Simulation summary

TASK gives (V_N + H) near the interface of polar-oriented GaN with overlying Si3N4 (in the GaN, 6.0 Å away from interface 2 with Si3N4, nitrogen face (000-1)) (remark: one site in one model; a metastable level in HSE06; the passivant doesn't stay bonded at the defect; the same calculation in HSE06 missed its lab check) a transition level above valence band of GaN (+2/+1) of 2.03 eV.
HISS gives (V_N + H) near the interface of GaN(0001) with overlying Al2O3 (in the GaN, 4.1 Å away from interface 1 with Al2O3, gallium face (0001)) (remark: one site in one model; one charge is only metastable; the passivant doesn't stay bonded at the defect; its depth differs with its charge; the same calculation in HSE06 missed its lab check) a transition level above valence band of GaN (+3/+2) of -0.65 eV.
HISS gives nitrogen vacancy (V_N) in the vicinity of the Al2SiO5/GaN(0001) interface (depth 0.8 Å in GaN, interface 2 = N-polar (000-1) GaN meeting Al2SiO5, 3 Ga + 1 Si nearest neighbours) (remark: one site in one model; includes a wider rearrangement of the stack; the same calculation in HSE06 missed its lab check) a transition level above valence band of GaN (+3/+1) of 1.13 eV and a transition level above valence band of GaN (+1/-1) of 4.00 eV.
TASK gives a Ga vacancy with added 3 H near the interface of SiO2 on the polar faces of GaN (3.3 Å into the GaN from interface 1, the Ga face, (0001), of GaN against SiO2) (remark: one site in one model; one charge is only metastable; the same calculation in HSE06 missed its lab check) a transition level above valence band of GaN (+1/0) of -0.16 eV.
DFT-HSE06 predicts that an H interstitial near where pseudomorphic Al0.5Ga0.5N meets the (0001) face of GaN (N-face (000-1) GaN/Al0.5Ga0.5N interface 2, 5.1 Å on the GaN side, bonded to 1 N in charge state +1, to 3 Ga in charge state -1) (remark: one site in one model; a metastable level; this method missed its lab check) has a transition level above valence band of GaN (0/-1) of 2.02 eV, a transition level below conduction band of GaN (0/-1) of 1.20 eV, a transition level above valence band of Al0.5Ga0.5N (0/-1) of 2.26 eV and a transition level below conduction band of Al0.5Ga0.5N (0/-1) of 1.89 eV.
TASK gives (V_N + H) near the interface of GaN(0001) with overlying HfO2 (in the GaN, 1.5 Å away from interface 1 with HfO2, gallium face (0001)) (remark: one site in one model; a metastable level in HSE06; includes a wider rearrangement of the stack; its depth differs with its charge; the same calculation in HSE06 missed its lab check) a transition level above valence band of GaN (+1/0) of 1.88 eV, a transition level above valence band of GaN (0/-1) of 3.07 eV and a transition level above valence band of GaN (-1/-2) of 2.77 eV.
DFT-r2SCAN gives Ga vacancy (V_Ga) near the heterojunction of pseudomorphic Al0.25Ga0.75N with GaN(0001) (4.2 Å into the Al0.25Ga0.75N from interface 1, the Ga face, (0001), of GaN against Al0.25Ga0.75N) (remark: one site in one model; one charge is only metastable; the defect moves or rebonds away from this site; a broken-symmetry spin state; the same calculation in HSE06 missed its lab check) a transition level above valence band of GaN (+2/+1) of -0.31 eV.